DFT-PBE gives monoclinic Bi4 Mg1 O12 Zn1 (space group #6) (remark: doubtful: it includes the strain energy of another functional's geometry) a formation energy referenced to the Pmn21 phases of MgBi2O6 and ZnBi2O6 of 0.019 meV atom⁻¹.